{"compound": "Co3MoN4", "space_group": "I-42m", "method": "r2SCAN+DMFT at 600 K with a fixed double counting, paramagnetic", "paramagnet's gap by DMFT [eV]": 0.0, "largest instantaneous local moment along one axis by DMFT [μB]": 1.70, "paramagnet's largest lasting local moment along one axis by DMFT [μB]": 0.67}
{"compound": "Mn2Co3Ir", "space_group": "C2/m", "system": "no spin", "method": "r2SCAN meta-GGA", "density [g/cm³]": 12.23, "cohesive energy [eV/atom]": 4.29, "states at Fermi level [per eV per atom]": 1.13}